amorphous Al2O3 with 7.2 F atoms/nm², surface Al atom (bonded to 2 O and F, and to Cl of the adsorbate; 1.6 Å below the adsorbate-free surface's top heavy atom) beside reacted BCl3 (split into BCl2 (on O) and Cl (on Al)), areal coverage of 0.90 per square nanometer
functional: r2SCAN ΔSCF on r2SCAN+rVV10 geometries
remark: its lab check passed, but had no case like this; one small patch, and a learned potential made the glass; the surface is metastable, as it has a lower form; other products may be lower
Al 2p3/2 CLS relative to the substrate component: 0.20 eV
initial-state Al 2p3/2 chemical shift referenced to the substrate signal: 0.01 eV
final-state relaxation term in BE(Al 2p3/2) − BE(substrate Al 2p3/2): 0.19 eV